Computed values

Calculations on a neutral Te vacancy (site 1 of 6) in Cd6HgSeTe6 in R3m (42-atom cell) with HSE06 yield a mean outward shift of the defect site's first shell of neighbours of -0.389 Å and a largest shift of a host atom of 0.800 Å. Calculations on a neutral ruthenium-site vacancy in RuCo₂Al₃ in P4/mmm (24-atom cell) with r²SCAN yield a mean outward shift of the defect site's first shell of neighbours of -0.026 Å and a largest shift of a host atom of 0.028 Å. Calculations on a neutral Sb vacancy (next to 1 Al and 3 In) in InAl2As2Sb in P3m1 (48-atom cell) with r²SCAN yield a mean outward shift of the defect site's first shell of neighbours of -0.336 Å and a largest shift of a host atom of 0.646 Å. Calculations on neutral antisite nickel on the zirconium sublattice in ZrNiInSe₃ in Cmcm (36-atom cell) with r²SCAN yield a mean outward shift of the defect site's first shell of neighbours of -0.162 Å and a largest shift of a host atom of 0.192 Å. With r²SCAN, we obtain for a neutral strontium-site vacancy (11-fold site) in Sr₆ZnBi₂ in P31m (27-atom cell) a mean outward shift of the defect site's first shell of neighbours of -0.076 Å and a largest shift of a host atom of 0.736 Å. With PBEsol, we obtain for a neutral calcium-site vacancy in CaSnO₃ in P2₁/c (40-atom cell) a mean outward shift of the defect site's first shell of neighbours of 0.153 Å and a largest shift of a host atom of 0.276 Å. With r²SCAN, we obtain for a neutral indium-site vacancy in La₂ZnIn in P4/mmm (32-atom cell) (remark: doubtful: the result may have an error that comes from the set-up or the analysis) a mean outward shift of the defect site's first shell of neighbours of -0.013 Å. With r²SCAN, we obtain for neutral antisite yttrium on the copper sublattice in YPt₂Cu in P4/mmm (32-atom cell) a mean outward shift of the defect site's first shell of neighbours of 0.097 Å and a largest shift of a host atom of 0.185 Å. With r²SCAN, we obtain for neutral antisite bismuth on the calcium sublattice in Ca₂GaBi₄ in I4/mmm (28-atom cell) a mean outward shift of the defect site's first shell of neighbours of -0.011 Å and a largest shift of a host atom of 0.032 Å. Calculations on a neutral P vacancy (site 4 of 4) in In7GaP6Sb2 in Cm (32-atom cell) with r²SCAN yield a mean outward shift of the defect site's first shell of neighbours of -0.124 Å and a largest shift of a host atom of 0.442 Å. Calculations on a neutral Ta-on-Ru antisite (next to 10 Ru and 2 Ta) in TaRu5 in C2/c (36-atom cell) with r²SCAN yield a mean outward shift of the defect site's first shell of neighbours of 0.043 Å and a largest shift of a host atom of 0.137 Å. With HSE06, we obtain for a neutral rubidium-site vacancy in RbGeBr₂I in P2₁/m (30-atom cell) a mean outward shift of the defect site's first shell of neighbours of 0.014 Å and a largest shift of a host atom of 0.822 Å. With HSE06, we obtain for a neutral hydrogen-site vacancy (14-fold site) in Sr₇H₁₂Br₂ in P-6 (63-atom cell) a mean outward shift of the defect site's first shell of neighbours of 0.015 Å and a largest shift of a host atom of 0.061 Å. With r²SCAN, we obtain for a neutral In vacancy (site 1 of 2) in In4Al3Sb7 in Imm2 (28-atom cell) a mean outward shift of the defect site's first shell of neighbours of -0.342 Å and a largest shift of a host atom of 0.475 Å. With PBEsol, we obtain for neutral antisite cobalt on the hafnium sublattice in HfCo₄Al₃ in P4/mmm (32-atom cell) a mean outward shift of the defect site's first shell of neighbours of -0.069 Å and a largest shift of a host atom of 0.071 Å. With r²SCAN, we obtain for a neutral Au-on-Pd antisite (site 4 of 5) in MoPd12Au3 in P4/mmm (32-atom cell) a mean outward shift of the defect site's first shell of neighbours of 0.022 Å and a largest shift of a host atom of 0.068 Å. With r²SCAN, we obtain for a neutral palladium-site vacancy in Ti₂PdSi₂ in P4/mbm (30-atom cell) a mean outward shift of the defect site's first shell of neighbours of -0.103 Å and a largest shift of a host atom of 0.104 Å.